Computed values

r²SCAN on HSE06 geometries predicts that the (Ge_C + V_C) complex in cubic diamond (C) (charge +1, spin 1/2, about C2h symmetry, nucleus: C with 4 C at 1.53 to 1.56 Å, 1.53 Å from the atom with the most spin, mean of 2 alike) has a net unpaired spin inside the atomic Voronoi polyhedron of -0.001 electrons.
r²SCAN on HSE06 geometries gives the (Ga_Si + Sc_Si) complex in 4H-SiC (P6_3mc, #186) (4H polytype, charge -1, spin 1/2, on the hexagonal site of Si and the quasi-cubic site of Si, about Cs symmetry, nucleus: Sc with 4 C at 2.10 to 2.17 Å, part of the defect, 2.12 Å from the atom with the most spin) a net unpaired spin inside the atomic Voronoi polyhedron of 0.105 electrons.
hybrid DFT (HSE06) predicts that Sc on Hf's site next to interstitial H in monoclinic HfO2 (P21/c) (charge -1, spin 1/2, about C1 symmetry, nucleus: Hf with 7 O at 2.04 to 2.24 Å, 3.38 Å from the atom with the most spin) (remark: this charge is never the stable one) has a net unpaired spin inside the atomic Voronoi polyhedron of 0.023 electrons, a s-orbital spin population in the atom's PAW sphere of 0.001 electrons and a Nd↑ − Nd↓ in the atom's PAW sphere of 0.022 electrons.
r²SCAN on HSE06 geometries gives Sc on Sn's site in rutile SnO2 (P42/mnm) (charge 0, spin 1/2, about Cs symmetry, nucleus: Sn with 6 O at 2.01 to 2.18 Å, 2.18 Å from the atom with the most spin) a net unpaired spin inside the atomic Voronoi polyhedron of -0.007 electrons.
PBEsol on HSE06 geometries predicts that the (F_O + N_O) complex in tetragonal HfSiO4 (I4_1/amd, #141) (charge -1, spin 1/2, about Cs symmetry, nucleus: F with 2 Hf at 2.04 to 2.29 Å, part of the defect, 2.57 Å from the atom with the most spin) (remark: this charge is never the stable one) has a net unpaired spin inside the atomic Voronoi polyhedron of 0.000 electrons.
r²SCAN on HSE06 geometries gives the point defect Ga_P in cubic GaP (charge 0, spin 1, about C3v symmetry, nucleus: Ga with 4 P at 2.36 to 2.37 Å, 5.96 Å from the atom with the most spin, mean of 6 alike) (remark: the ground state is unsure) a net unpaired spin inside the atomic Voronoi polyhedron of 0.017 electrons.
DD-PBE0 on HSE06 geometries gives the point defect Ga_P in ZB InP (charge +3, spin 1/2, about Cs symmetry, nucleus: In with 4 P at 2.53 to 2.63 Å, 3.66 Å from the atom with the most spin, mean of 2 alike) (remark: this charge is never the stable one) a net unpaired spin inside the atomic Voronoi polyhedron of 0.003 electrons.
r²SCAN on HSE06 geometries predicts that F on O's site next to interstitial F in monoclinic ZrO2 (P21/c) (charge +1, spin 1/2, on the O site with 3 Zr at a mean 2.09 Å, about C1 symmetry, nucleus: F with 3 Zr at 2.23 to 2.25 Å, 1 F at 2.24 Å and 3 O at 2.44 to 2.54 Å, part of the defect, 3.53 Å from the atom with the most spin) has a net unpaired spin inside the atomic Voronoi polyhedron of 0.001 electrons.
r²SCAN on HSE06 geometries gives the (Al_La + N_O) complex in hexagonal La2O3 (P-3m1, #164) (charge 0, spin 1/2, on the O site with 6 La at a mean 2.73 Å, about Cs symmetry, nucleus: La with 6 O at 2.36 to 2.85 Å and 1 N at 2.75 Å, 2.75 Å from the atom with the most spin, mean of 2 alike) (remark: this charge is never the stable one) a net unpaired spin inside the atomic Voronoi polyhedron of -0.004 electrons.
DD-PBE0 on HSE06 geometries predicts that the (Ge_Al + Li_Al) complex in wurtzite AlN (P6_3mc, #186) (charge +1, spin 1, about C1 symmetry, nucleus: Al with 4 N at 1.86 to 1.89 Å, 1.89 Å from the atom with the most spin) (remark: the ground state is unsure) has a net unpaired spin inside the atomic Voronoi polyhedron of -0.002 electrons.
r²SCAN on HSE06 geometries predicts that the (Sr_Hf + Ta_Hf) complex in hafnium zirconium oxide (HfZrO4) (Pc, #7) (polar orthorhombic phase, Hf and Zr in alternate (001) planes, charge -2, spin 1/2, about C1 symmetry, nucleus: Ta with 7 O at 2.02 to 2.33 Å, part of the defect and with the most spin) has a net unpaired spin inside the atomic Voronoi polyhedron of 0.639 electrons.
hybrid DFT (HSE06) gives the (S_Ge + O_i) complex in diamond-cubic Ge (Fd-3m, #227) (at the measured lattice, charge +1, spin 1/2, about C1 symmetry, nucleus: Ge with 4 Ge at 2.44 to 2.45 Å, 6.11 Å from the atom with the most spin) a net unpaired spin inside the atomic Voronoi polyhedron of 0.021 electrons, a s-orbital spin population in the atom's PAW sphere of 0.004 electrons and a p-projected spin magnetization within the atom's PAW sphere of 0.008 electrons.
DD-PBE0 on HSE06 geometries predicts that Rh on Zn's site in wurtzite ZnO (P63mc) (charge +2, spin 1/2, about Cs symmetry, nucleus: Rh with 5 O at 1.89 to 2.05 Å, part of the defect and with the most spin) has a net unpaired spin inside the atomic Voronoi polyhedron of 0.627 electrons.
DD-PBE0 on HSE06 geometries predicts that N on O's site next to a vacancy of Y in cubic Y2O3 (Ia-3) (charge -1, spin 1/2, on the Y site with 6 O at a mean 2.28 Å, about C1 symmetry, nucleus: Y with 6 O at 2.24 to 2.33 Å, 5.0 Å from the atom with the most spin) (remark: this charge is never the stable one) has a net unpaired spin inside the atomic Voronoi polyhedron of 0.001 electrons.
hybrid DFT (HSE06) gives the (Te_Si + F_i) complex in Si-I (charge 0, spin 1/2, about C3v symmetry, nucleus: Te with 4 Si at 2.61 to 2.90 Å, part of the defect, 2.61 Å from the atom with the most spin) (remark: the cell is far too small for this state; sensitive to the k-mesh) a net unpaired spin inside the atomic Voronoi polyhedron of 0.032 electrons, a s-orbital spin population in the atom's PAW sphere of 0.022 electrons, a p-projected spin magnetization within the atom's PAW sphere of 0.001 electrons and a Nd↑ − Nd↓ in the atom's PAW sphere of 0.003 electrons.
hybrid DFT (HSE06) predicts that the (Hf_Al + Mg_Al) complex in α-Al2O3 (charge +1, spin 1/2, about C1 symmetry, nucleus: Hf with 6 O at 1.97 to 2.14 Å, part of the defect, 4.34 Å from the atom with the most spin) has a net unpaired spin inside the atomic Voronoi polyhedron of 0.000 electrons.
DD-PBE0 on HSE06 geometries predicts that the point defect W_i in α-GaN (charge +1, spin 1/2, about Cs symmetry, nucleus: W with 3 N at 1.81 to 2.16 Å and 4 Ga at 2.34 to 2.71 Å, part of the defect and with the most spin) has a net unpaired spin inside the atomic Voronoi polyhedron of 0.615 electrons.
hybrid DFT (HSE06) gives Ag on Si's site in zinc-blende SiGe (F-43m) (an ordered alloy, charge -2, spin 1/2, about C1 symmetry, nucleus: Si with 4 Ge at 2.39 to 2.41 Å, 2.39 Å from the atom with the most spin) a net unpaired spin inside the atomic Voronoi polyhedron of 0.037 electrons, a s-orbital spin population in the atom's PAW sphere of 0.001 electrons, a p-projected spin magnetization within the atom's PAW sphere of 0.007 electrons and a Nd↑ − Nd↓ in the atom's PAW sphere of 0.003 electrons.